[r²SCAN] VCoNi₂ in P4/mmm: nearest-neighbour spacing d(Ni–Ni) = 2.46 Å, minimum vanadium–cobalt bond distance d_min = 2.46 Å
[r²SCAN] YMgRhAu in F-43m: minimum magnesium–rhodium bond distance d_min = 2.91 Å, minimum yttrium–gold bond distance d_min = 2.91 Å, minimum yttrium–rhodium bond distance d_min = 2.91 Å
[r2SCAN+U] MgMn₄O₈ in R-3m: minimum manganese–oxygen bond distance d_min = 1.90 Å, minimum magnesium–oxygen bond distance d_min = 2.05 Å
[r2SCAN+rVV10] Rb₂PbBr₄ in Pbam: minimum lead–bromine bond distance d_min = 2.98 Å, minimum rubidium–bromine bond distance d_min = 3.36 Å
[r²SCAN] AgBi3O6 in P2/m: minimum silver–oxygen bond distance d_min = 2.00 Å, minimum bismuth–oxygen bond distance d_min = 2.23 Å
[r²SCAN] NiPd2Sb6 in P-31m: minimum nickel–antimony bond distance d_min = 2.60 Å, minimum palladium–antimony bond distance d_min = 2.68 Å
[r2SCAN+U+rVV10] FeCrO₂Br₂ in Pmm2: minimum chromium–oxygen bond distance d_min = 1.97 Å, minimum iron–oxygen bond distance d_min = 1.98 Å, minimum chromium–bromine bond distance d_min = 2.48 Å, minimum iron–bromine bond distance d_min = 2.52 Å
[r²SCAN] TbBe₁₃ in Fm-3c: nearest-neighbour spacing d(Be–Be) = 2.14 Å, minimum terbium–beryllium bond distance d_min = 3.00 Å